With LAK on r²SCAN geometries, we obtain for a Ga atom (bonded to 5 O; 3.91 Å from the defect) at interstitial H (charge -1; as H on metal; nearest metals Zn at 1.7 Å, Zn at 1.9 Å, In at 2.2 Å, Ga at 2.7 Å and Ga at 3.1 Å) in amorphous InGaZnO4 generated with a cooling rate of 3 K/ps (remark: such values missed their lab check; a learned potential made the glass; usually not the lowest form at this charge; includes a lasting rearrangement of the glass) a ⁷¹Ga NMR quadrupolar coupling parameter C_Q of -16.8 MHz.